First-principles data

According to r2SCAN + spin-orbit coupling, holes in Mg4CdTe5 (P3m1) has a thermoelectric power at 900 K and a carrier density of 1e+18 cm⁻³ of 545 μV K⁻¹, a thermoelectric power at 900 K and a carrier density of 1e+19 cm⁻³ of 351 μV K⁻¹, a thermoelectric power at 900 K and a carrier density of 1e+20 cm⁻³ of 182 μV K⁻¹ and a thermoelectric power at 900 K and a carrier density of 1e+21 cm⁻³ of 84 μV K⁻¹.

At the r2SCAN and r2SCAN+rVV10 level, SrCaMgAsP (Cmc21, #36) (remark: signs depend on the cell's orientation) shows a r33^ion of 1.05 pm/V, a r23^ion of -0.97 pm/V, a r42^ion of -0.60 pm/V, a r13^ion of -0.89 pm/V and a r51^ion of 0.01 pm/V.

At the r2SCAN + spin-orbit coupling level, TmMgSn (I4/mmm) (remark: The undoped crystal's own electrons and holes change the coefficient by 10 μV/K or more up to 10²⁰ per cm³ at 300 K, up to 10²¹ at 600 K and up to 10²¹ at 900 K, and the second set's often at heavier doping and lower temperature too. Those values hang on the overlap, and on giving electrons and holes the same relaxation time. r2SCAN can close a real gap. In the DFT code and without spin-orbit coupling, HSE06 gives these bands no gap) shows an intrinsic electrical conductivity in the a direction divided by the relaxation time at room temperature of 230 ×10¹⁸ per Ω m s, an intrinsic electrical conductivity in the a direction divided by the relaxation time at 600 K of 240 ×10¹⁸ per Ω m s, an intrinsic electrical conductivity in the a direction divided by the relaxation time at 900 K of 240 ×10¹⁸ per Ω m s, an intrinsic electrical conductivity in the c direction divided by the relaxation time at room temperature of 97 ×10¹⁸ per Ω m s, an intrinsic electrical conductivity in the c direction divided by the relaxation time at 600 K of 96 ×10¹⁸ per Ω m s and an intrinsic electrical conductivity in the c direction divided by the relaxation time at 900 K of 97 ×10¹⁸ per Ω m s.

According to HSE06 + spin-orbit coupling, CB electrons in leiteite zinc metaarsenite has a thermoelectric power at 600 K and a carrier density of 1e+18 cm⁻³ of -678 μV K⁻¹, a thermoelectric power at 600 K and a carrier density of 1e+19 cm⁻³ of -479 μV K⁻¹, a thermoelectric power at 600 K and a carrier density of 1e+20 cm⁻³ of -283 μV K⁻¹ and a thermoelectric power at 600 K and a carrier density of 1e+21 cm⁻³ of -112 μV K⁻¹.

According to r2SCAN+rVV10, Ge2S5 (P-1) has a formation energy relative to the convex hull of 60 meV atom⁻¹, an atomization energy per atom of 3.64 eV per atom and a ρ of 2.91 g/cc.

At the r2SCAN+rVV10 level, Ba(SCN)Cl·H2O (Pnma, #62) shows a Ba root mean square displacement (1D RMSD) at 0 K of 0.042 Å, a C root mean square displacement (1D RMSD) at 0 K of 0.068 Å, an O root mean square displacement (1D RMSD) at 0 K of 0.086 Å, a N root mean square displacement (1D RMSD) at 0 K of 0.077 Å, a H root mean square displacement (1D RMSD) at 0 K of 0.167 Å and a S root mean square displacement (1D RMSD) at 0 K of 0.066 Å.

At the r2SCAN+rVV10 level, CoMnS2 (P-4m2, #115) (remark: has imaginary modes) shows a largest imaginary phonon frequency of -29 cm⁻¹.

According to r2SCAN + spin-orbit coupling, CB electrons in SrZnAsF (P4/nmm, #129) (remark: The undoped crystal's own electrons and holes change the coefficient by 10 μV/K or more up to 10¹⁸ per cm³ at 900 K, and the second set's often at heavier doping and lower temperature too. Those values hang on the gap, and on giving electrons and holes the same relaxation time. r2SCAN usually makes a gap too narrow. HSE06 gives these bands a gap of 1.42 eV) has a thermoelectric power at 900 K and a carrier density of 1e+18 cm⁻³ of -496 μV K⁻¹, a thermoelectric power at 900 K and a carrier density of 1e+19 cm⁻³ of -319 μV K⁻¹ and a thermoelectric power at 900 K and a carrier density of 1e+20 cm⁻³ of -135 μV K⁻¹.